Simulation summary

When an O atom (bonded to 1 In and 2 Ga; 3.15 Å from the defect) at an O vacancy (charge +2; the missing O was bonded to 1 In, 1 Ga and 1 Zn; nearest metals Ga at 1.7 Å, Zn at 2.4 Å, In at 2.9 Å, Zn at 3.1 Å and In at 3.6 Å) in amorphous InGaZnO4 cooled from the melt at 270 K/ps is calculated with HSE06 on r²SCAN geometries (remark: such values missed their lab check; a learned potential made the glass; the structure isn't a minimum in HSE06), the quadrupole coupling C_Q of ¹⁷O is 5.57 MHz.